{"formula": "gas-phase dissociation WEtF5 → WF5 + C2H5", "xc": "PBE0-D3(BJ)//ωB97X-D3(BJ)", "remark": "not checked against measurements", "bond dissociation energy (BDE) at 0 K [eV]": 1.91}
{"formula": "gas-phase dissociation Si(allyl)(OMe)3 → Si(allyl)(OMe)2 + OCH3", "xc": "PBE0-D3(BJ)//ωB97X-D3(BJ)", "remark": "not checked against measurements", "bond dissociation energy (BDE) at 0 K [eV]": 4.70}